Calculated properties

| Compound | Symmetry | Case | Theory | Result |
|---|---|---|---|---|
| C | R-3m | - | GFN1-xTB (tight binding) | calculated highest occupied to lowest unoccupied eigenvalue gap 0.187 eV |
| zinc blende germanium carbide | F-43m | - | AM05 | alloy formation energy referenced to the Fd-3m phases of carbon and germanium 417.3 meV per atom |
| AuSbTe2 | R3m | (11-20) surface, 4.1 Å film | RPBE | VBM depth below vacuum 3.9 eV |
| Al1 As1 W1 | I4mm | (110)-oriented surface, 4.6 Å thick film | DFT (PBEsol) | electronic density of states near the Fermi level (within about 0.2 eV) 0.893 states/eV per atom |
| delta3-molybdenum mononitride | - | - | DFT-LDA | electronic density of states near the Fermi level (within about 0.4 eV) 0.401 states/eV per atom |
| YSc2InN4 | I-4m2 | S substituting for N (next to 1 In, 3 Sc and 2 Y), 1 in 16 | DFT (PBE) | ΔE_sub 1.0 eV |
| MgTiO3 (magnesium titanium trioxide) | - | (0001) film, ≈9 Å thick, Mg → Sn substitution at the outermost Mg sites | DFT (PBEsol) | mean nearest-neighbour (NN) spacing 1.916 Å; thickness excluding van der Waals radii 9.069 Å; minimum distance d_min from a substitution site to any atom in the rest of the slab 2.123 Å |
| GaAl3As3Sb | Cm | (010) surface, 4.1 Å film | PBE0@PBE | VBM depth below vacuum 6.1 eV |